Calculations on Cs2AgSbF6 (Fm-3m) with DFT-r2SCAN yield a net magnetic moment of 0.00 μB per atom.